First-principles data

## 4H-silicon carbide, Si-site Mg paired with a vacancy on the Si sublattice, kk configuration on Si sites, total magnetic moment 0 μ_B for q = 0 and 1 μ_B for q = -1, metastable configuration for q = -1
DD-r²SCAN results
remark: the same atoms are lower as another defect; the spin is unsure; may be a broken-symmetry spin state; such values missed their lab check
lattice relaxation energy in charge state 0, starting from the relaxed structure of charge state -1: 0.44 eV
SHR in charge state 0, from the geometry of charge state -1: 6.5
effective mode energy in charge state 0, one-dimensional 0/-1 configuration coordinate: 60 meV
lattice relaxation energy in charge state -1, starting from the relaxed structure of charge state 0: 0.39 eV
SHR in charge state -1, from the geometry of charge state 0: 5.9
effective mode energy in charge state -1, one-dimensional 0/-1 configuration coordinate: 59 meV